Simulation summary

According to r²SCAN, LaThB2C2 (space group C2/m, no. 12) has a total magnetic moment per atom of 0.00 μB per atom.
According to r2SCAN+rVV10, the (001) surface of ordered AlTe0.5Se0.5 (space group P2_1/m, no. 11) has a semilocal IP of 5.19 eV and an electron affinity at the semilocal level of 3.69 eV.
According to r²SCAN, the (001) surface of ReIr (space group Pmma) has an E_vac − EF of 5.11 eV.
At the r2SCAN+rVV10 level, Pd2Ag3Au4 (space group Cm, no. 8) shows a density of 14.81 g/cc, an energy relative to competing phases of 30 meV/atom, a cohesive energy of 3.82 eV atom⁻¹ and a total density of states (TDOS) at EF of 0.29 per eV per atom.
At the band alignment in G0W0 (on r2SCAN's bands) level, the (001) surface of Li8HgCd3Cl16 (space group Pm, no. 6) shows a G₀W₀ ionisation potential (IP) of 10.10 eV and an E_vac − E_CBM (G0W0, most stable face) of 5.15 eV.
According to our DFT code (LDA, charged gate), H|Si1Ge3Si1|H at +2.1% strain with 4×10¹² holes per cm² has a Stark-effect gap shift ΔEg of -27 meV and a capacitive equivalent oxide thickness (CET) of 1.94 nm.
At the VASP (PBEsol with hybrid band edges) level, GaAs, doped with 10^17 cm⁻³ Be, grown at 720 °C with anion share 0.4 and 10^−1 bar of hydrogen, annealed at 550 °C shows a log10 of the hole concentration in cm⁻³ of 16.98, a decimal logarithm of the compensation charge density in cm⁻³ of 12.69 and a chemical potential excess over saturation of -1.06 eV.
At the r2SCAN+rVV10 level, SrPdBi (space group Pnma, no. 62) shows a ΔHf of -0.83 eV atom⁻¹.
At the DD-r2SCANH level, ScAlO3 (space group P6_3/mmc, no. 194) shows an energy by which the lowest direct gap exceeds the band gap with the DD-r2SCANH functional of 0.40 eV.
According to our DFT code (PBE, five facets), the TiRe (B2) system at a degree of Re richness of 0 has an averaged surface energy of 1.54 J/m2, a fraction of the surface made up of the dominant crystal faces of 94.4 % and an average surface stress of 0.463 N/m.
According to r²SCAN, CaP2SO9 (space group P2_1, no. 4) has a total magnetic moment per atom of 0.00 μB per atom.
According to r²SCAN, Al2Hf5N8 (space group P-3m1, no. 164) has a ΔHf of -1.71 eV atom⁻¹.